a V_O–2F complex near the a-Al2O3/β-Ga2O3(-201) interface (at a depth of 0.7 Å in amorphous Al2O3 from interface 2) was studied in HSE (remark: one site in one model; a lower structure may be missing; includes a wider rearrangement of the stack; not checked against measurements), where its binding energy (positive if bound) relative to 2 free F atoms (Fermi level at the VBM of β-Ga2O3) equals 4.50 eV and its binding energy (positive if bound) relative to 2 free F atoms (Fermi level at mid-gap of β-Ga2O3) equals 7.71 eV.

a regular Si-Si bond with added 2 F near the interface of SiO2 on relaxed Si0.5Ge0.5(001) (Si0.5Ge0.5 side of interface 2, d = 0.7 Å) was studied in HISS (remark: one site in one model; not checked against measurements), where its E_bind(2 F) referenced to free atoms, positive for binding, q = 0 for both initial and final states equals 9.36 eV, its energy gained on binding 2 isolated fluorine atoms, Fermi level at the VBM of Si0.5Ge0.5 equals 9.36 eV, its binding energy of 2 F atoms with respect to free atoms, positive for bound, Fermi level at the middle of the Si0.5Ge0.5 band gap equals 9.36 eV and its Eb relative to 2 isolated F atoms (Eb > 0 if bound), EF at the conduction band minimum of Si0.5Ge0.5 equals 9.36 eV.

Within HSE, a (V_O + 2F) defect near the interface of SiO2 on the polar surfaces of Al0.25Ga0.75N (a-SiO2, 1.0 Å from interface 1 on metal-polar Al0.25Ga0.75N(0001)) (remark: one site in one model; includes a wider rearrangement of the stack; not checked against measurements) is found to have an energy gained on binding 2 isolated fluorine atoms, Fermi level at the VBM of Al0.25Ga0.75N of 6.89 eV and a binding energy of 2 F atoms with respect to free atoms, positive for bound, Fermi level at the middle of the Al0.25Ga0.75N band gap of 10.61 eV.

an O vacancy with added 2 F near the interface of Al2O3 on GaN(0001) (1.1 Å into the amorphous Al2O3 from interface 2, the N face, (000-1), of GaN against Al2O3) was studied in r²SCAN (remark: one site in one model; the defect moves or rebonds away from this site; not checked against measurements), where its E_bind(2 F) referenced to free atoms, positive for binding, q = 0 for both initial and final states equals 10.79 eV, its binding energy of 2 F atoms with respect to free atoms, positive for bound, Fermi level at the middle of the GaN band gap equals 10.79 eV and its Eb relative to 2 isolated F atoms (Eb > 0 if bound), EF at the conduction band minimum of GaN equals 10.79 eV.

Within r²SCAN, an O vacancy with added 2 F near the interface of HfO2 on GaN(0001) (0.8 Å into the amorphous HfO2 from interface 1, the Ga face, (0001), of GaN against HfO2) (remark: one site in one model; includes a wider rearrangement of the stack; a lower structure may be missing; not checked against measurements) is found to have an energy gained on binding 2 isolated fluorine atoms, Fermi level at the VBM of GaN of 8.27 eV and a binding energy of 2 F atoms with respect to free atoms, positive for bound, Fermi level at the middle of the GaN band gap of 10.63 eV.

an O vacancy with 2 F atoms added near the interface between SiO2 and GaN(1-100) (at a depth of 0.7 Å in amorphous SiO2 from interface 1) was studied in r²SCAN (remark: one site in one model; not checked against measurements), where its E_bind(2 F) referenced to free atoms, positive for binding, q = +1 for both initial and final states equals 9.59 eV, its E_bind(2 F) referenced to free atoms, positive for binding, q = 0 for both initial and final states equals 9.73 eV, its energy gained on binding 2 isolated fluorine atoms, Fermi level at the VBM of GaN equals 9.59 eV, its binding energy of 2 F atoms with respect to free atoms, positive for bound, Fermi level at the middle of the GaN band gap equals 9.73 eV and its Eb relative to 2 isolated F atoms (Eb > 0 if bound), EF at the conduction band minimum of GaN equals 9.73 eV.

an N vacancy with 2 F atoms added near the interface between Al2O3 and Al0.25Ga0.75N(0001) (Al2O3/Al0.25Ga0.75N interface 1, gallium-polar (0001) orientation of the Al0.25Ga0.75N, 1.5 Å into the Al0.25Ga0.75N) was studied in HISS (remark: one site in one model; the defect moves or rebonds away from this site; includes a wider rearrangement of the stack; not checked against measurements), where its E_bind(2 F) referenced to free atoms, positive for binding, q = +1 for both initial and final states equals 8.74 eV and its binding energy of 2 F atoms with respect to free atoms, positive for bound, Fermi level at the middle of the Al0.25Ga0.75N band gap equals 8.74 eV.

Within r²SCAN, a V_As+2F defect near the interface of Al2O3 on GaAs(001) with an Ga-terminated surface (d = 1.7 Å into GaAs, measured from interface 1 (Al2O3 on the upper, cation-terminated (001) face of GaAs)) (remark: one site in one model; includes a wider rearrangement of the stack; not checked against measurements) is found to have an E_bind(2 F) referenced to free atoms, positive for binding, q = -1 for both initial and final states of 10.23 eV.

Within HSE, V_O with 2 added F near the a-ZrO2/a-Al2O3 interface (at a depth of 0.1 Å in amorphous Al2O3 from interface 1) (remark: one site in one model; the defect moves or rebonds away from this site; includes a wider rearrangement of the stack; its depth differs with its charge; not checked against measurements) is found to have an E_bind(2 F) referenced to free atoms, positive for binding, q = +1 for both initial and final states of 7.57 eV.

Within HISS, V_O with 2 added F near the a-La2O3/a-HfO2 interface (at a depth of 0.5 Å in amorphous HfO2 from interface 1) (remark: one site in one model; a lower structure may be missing; includes a wider rearrangement of the stack; its depth differs with its charge; not checked against measurements) is found to have an E_bind(2 F) referenced to free atoms, positive for binding, q = +2 for both initial and final states of 8.65 eV and a total binding energy with respect to 2 isolated F atoms (positive = stable), Fermi level at the a-La2O3 valence band edge of 10.65 eV.